First-principles data

formula & case & functional & remark & result \\
\hline
CH$_{3}$CH(CH$_{3}$)OH* dissociation to CH$_{3}$C(CH$_{3}$)OH* + H* on F/Mo(110) with 10.7 F atoms/nm² & slab area 1.12 × 10⁻¹⁴ cm² per cell & harmonic transition-state theory on rev-vdW-DF2 & this method missed its lab check on clean surfaces' barriers; the layer has a lower arrangement that the search missed; the barrier may be too high, as the path starts above the reactants' lowest state; the barrier may be too low, as DFT didn't follow the whole path; any barrier to entering the layer is left out; may be too fast, as any rise to the separated fragments isn't counted & log10 of the reactive uptake coefficient at 300 °C, excluding site blocking by the layer -4.6 \\
the reaction Al(CH3)3* → Al(CH3)2* + CH3* on Ru(10-15) precovered with 5.9 Al per nm² & 1.35 nm² cell & harmonic transition-state theory on optB88-vdW//rev-vdW-DF2 & the same calculation in rev-vdW-DF2 missed its lab check on clean surfaces' barriers; no saddle, as the path falls straight to the products; may be too fast, as any rise to the separated fragments isn't counted; further bonds break past the saddle & log₁₀ of the surface reaction probability per collision from the gas phase at 300 °C 0.0 \\
dissociation of adsorbed NH$_{3}$ to adsorbed NH$_{2}$ and H on Rh(211) with 1.7 preadsorbed acetylacetonate ligands per nm² & 1.78 nm² cell, acac: acetylacetonate & harmonic transition-state theory on optB88-vdW//rev-vdW-DF2 & the same calculation in rev-vdW-DF2 missed its lab check on clean surfaces' barriers; any barrier to entering the layer is left out & log10 of the reactive uptake coefficient at 300 °C, excluding site blocking by the layer -0.6 \\
reaction Ir(C2H4)2(acac)* → Ir(C2H4)(acac)* + C2H4* on Ir(111) precovered with 7.4 O per nm² & 1.61 nm² cell, acac: acetylacetonate & harmonic transition-state theory on r²SCAN+rVV10//rev-vdW-DF2 & the same calculation in rev-vdW-DF2 missed its lab check on clean surfaces' barriers; any barrier to entering the layer is left out; may be too fast, as any rise to the separated fragments isn't counted & log10 of the reactive uptake coefficient at 300 °C, excluding site blocking by the layer 0.0 \\